Crystal	Symmetry	System	Method	Remark	Result
MoNbS4	-	2D sheet	GGA-PBE	-	density of states within about 0.2 eV of the Fermi level 0.489 states/eV per atom
D022 VNi3	I4/mmm	at 6 GPa	DFT-LDA	-	density of states within about 0.2 eV of the Fermi level 0.628 states/eV per atom; mean Fermi velocity 2.866 10⁵ m/s
PtCuAl3	P-3m1	-	revPBE	-	density of states within about 0.2 eV of the Fermi level 0.173 states/eV per atom
Mo2GaC MAX phase	-	+1.2% isotropic strain within the (0001) plane	GGA-PBEsol	-	density of states within about 0.2 eV of the Fermi level 0.573 states/eV per atom; mean in-plane stress, positive in tension 2.411 GPa
CuMn2O3	I4/mmm	-	GGA-PBE	-	density of states within about 0.2 eV of the Fermi level 0.438 states/eV per atom; spin polarisation near the Fermi level 60.45 %; largest spin moment on one atom 4.167 μB
PdCo3GeSi3	R3	-	r2SCAN meta-GGA	-	density of states within about 0.2 eV of the Fermi level 0.426 states/eV per atom
AgCoO4	Amm2	-	GGA-PBE	-	density of states within about 0.2 eV of the Fermi level 0.782 states/eV per atom
full-Heusler VMn2Al	-	-	r2SCAN meta-GGA	doubtful	density of states within about 0.2 eV of the Fermi level 0.398 states/eV per atom; mean Fermi velocity 4.431 10⁵ m/s; spin polarisation near the Fermi level 17.48 %; shear modulus (Hill average) 82.07 GPa; Young's modulus (Hill average) 195.6 GPa; elastic constant C11 170.2 GPa